With transition-state theory on rev-vdW-DF2//r2SCAN+rVV10, we obtain for the etch step (*O)SiF3 + COF2(g) → *OCOF + SiF4(g) (COF2 breaking the last Si-O back bond; once the site has reacted with 1 HF) on α-quartz SiO2(0001) with 9.7 geminal silanols per nm² (1.44 nm² cell) (remark: r2SCAN+rVV10 missed its lab check on barriers) a log10 of the reaction rate per free site in s⁻¹ from the gas phase at 1 Torr and 25 °C of -44.7, a log10 of the reaction rate per free site in s⁻¹ from the gas phase at 1 Torr and 250 °C of -26.0, a log10 of the reaction rate per free site in s⁻¹ from the gas phase at 1 Torr and 600 °C of -15.8, a log10 of the elementary-step rate constant in s⁻¹ from the adsorbed state at T = 25 °C of -36.3 and a log10 of the elementary-step rate constant in s⁻¹ from the adsorbed state at T = 250 °C of -16.5.
Calculations on B at an interstitial site in 4H-SiC (4H polytype, charge +2, spin 1/2, about C3v symmetry, nucleus: Si with 4 C at 1.88 to 1.91 Å, 3.93 Å from the atom with the most spin, mean of 3 alike) with r2SCAN on HSE06 geometries (remark: the isotropic part lacks core polarization) yield a ²⁹Si a_iso of -7.16 MHz and a b(²⁹Si) (A∥ = a + 2b) of -0.39 MHz.
Calculations on the Ru/o-Hf0.5Zr0.5O2/Ru stack in short circuit ((111)-oriented Pca2_1 film, (0001)-oriented metal) (6 cation planes thick, ordered alloy, hcp Ru strained to fit the film, abrupt single-domain model, polarization counted from cubic fluorite, with 1 O removed for each outermost cation at its top interface, polarized away from the top interface) with PBEsol on r2SCAN+rVV10 geometries (remark: not checked against measurements) yield a top-interface n-type SBH change from its stoichiometric value of -0.24 eV.
With LAK on r2SCAN geometries, we obtain for an O atom (bonded to 2 Ga and 1 Zn at 1.83 to 2.02 Å) in amorphous gallium zinc oxide with an atomic Ga:Zn ratio of 2:1 (defect-free quenched configuration #1) (remark: such values missed their lab check; a learned potential made the glass) a C_Q (e²qQ/h) of ¹⁷O of 5.74 MHz.